Calculated properties

tetragonal ScCuAu4 (space group P4/mmm, No. 123)
functional: DFT (r2SCAN)
mean Bader charge (Sc): 1.70 e
mean Bader charge (Cu): 0.41 e
mean Bader charge (Au): -0.53 e

orthorhombic Ba2Au5Ga4 (space group Fmmm, No. 69)
functional: DFT (r2SCAN)
mean Bader charge (Ba): 1.35 e
mean Bader charge (Au): -0.85 e
mean Bader charge (Ga): 0.39 e